When triclinic HfP$_{2}$O$_{7}$ (P-1) is calculated with r2SCAN, the P–O nearest-neighbor distance is 1.51 Å and the Hf–O nearest-neighbor distance is 2.05 Å.
When monoclinic RuRa$_{2}$F$_{8}$ (C2/m) is calculated with r2SCAN, the Ru–F nearest-neighbor distance is 1.87 Å and the Ra–F nearest-neighbor distance is 2.64 Å.
When cubic AlRuNiMg (F-43m) is calculated with r2SCAN, the Mg–Ni nearest-neighbor distance is 2.58 Å, the Mg–Ru nearest-neighbor distance is 2.58 Å and the Ni–Al nearest-neighbor distance is 2.58 Å.
We ran r²SCAN+rVV10 on triclinic Y$_{2}$Te$_{3}$ (P-1) and found that its Y–Te nearest-neighbor distance is 3.03 Å.
When Na2RhTeO6 (R3) is calculated with r2SCAN, the Te–O nearest-neighbor distance is 1.94 Å, the Rh–O nearest-neighbor distance is 2.00 Å and the Na–O nearest-neighbor distance is 2.27 Å.
When tetragonal Al$_{4}$Fe$_{8}$U (I4/mmm) is calculated with r2SCAN, the Fe–Fe nearest-neighbor distance is 2.42 Å, the Al–Al nearest-neighbor distance is 2.60 Å and the U–Al nearest-neighbor distance is 3.01 Å.
When orthorhombic InSrNaI$_{4}$ (Imma) is calculated with r²SCAN+rVV10, the Na–I nearest-neighbor distance is 3.14 Å, the Sr–I nearest-neighbor distance is 3.21 Å and the In–I nearest-neighbor distance is 3.36 Å.
We ran r²SCAN+rVV10 on rhombohedral V$_{3}$TaTe$_{8}$ (R-3m) and found that its V–Te nearest-neighbor distance is 2.69 Å and its Ta–Te nearest-neighbor distance is 2.73 Å.
When monoclinic AlMg$_{3}$Ba (P2$_{1}$/m) is calculated with r2SCAN, the Mg–Al nearest-neighbor distance is 2.83 Å and the Ba–Al nearest-neighbor distance is 3.48 Å.
We ran r2SCAN on K6AgSn2 (R-3m) and found that its Ag–Sn nearest-neighbor distance is 2.72 Å, its K–Sn nearest-neighbor distance is 3.57 Å and its K–Ag nearest-neighbor distance is 3.69 Å.
We ran r2SCAN on monoclinic Pd$_{2}$As$_{2}$O$_{7}$ (C2/m) and found that its As–O nearest-neighbor distance is 1.67 Å and its Pd–O nearest-neighbor distance is 1.98 Å.
We ran r²SCAN+U+rVV10 on triclinic CrTlH$_{2}$Cl$_{8}$ (P-1) and found that its H–Cl nearest-neighbor distance is 1.45 Å, its Cr–Cl nearest-neighbor distance is 2.34 Å and its Tl–Cl nearest-neighbor distance is 2.55 Å.
When tetragonal AlNi$_{3}$La$_{2}$Ge$_{4}$ (P-4m2) is calculated with r2SCAN, the Ni–Ge nearest-neighbor distance is 2.41 Å, the Al–Ge nearest-neighbor distance is 2.55 Å and the La–Ge nearest-neighbor distance is 3.18 Å.
We ran r2SCAN on tetragonal Pd$_{2}$Y$_{2}$La (P4/mbm) and found that its Pd–Pd nearest-neighbor distance is 2.89 Å, its Y–Pd nearest-neighbor distance is 3.05 Å and its La–Pd nearest-neighbor distance is 3.09 Å.
When Pt2Ag3Au2 (C2/m) is calculated with r2SCAN, the Pt–Pt nearest-neighbor distance is 2.80 Å, the Pt–Au nearest-neighbor distance is 2.81 Å, the Pt–Ag nearest-neighbor distance is 2.82 Å and the Ag–Au nearest-neighbor distance is 2.85 Å.
We ran r2SCAN on cubic Co$_{2}$Cr$_{3}$N (P4$_{1}$32) and found that its Cr–N nearest-neighbor distance is 1.99 Å and its Co–Co nearest-neighbor distance is 2.35 Å.